First-principles data

An O atom (bonded to 1 In and 2 Zn at 1.87 to 2.07 Å) in amorphous InGaZnO4 (cooled at 3 K/ps) (defect-free, quenched sample 1) was studied in HSE06 on r2SCAN geometries (remark: such values missed their lab check; a learned potential made the glass), where its electric quadrupole coupling constant C_Q of the O-17 nucleus equals 3.68 MHz.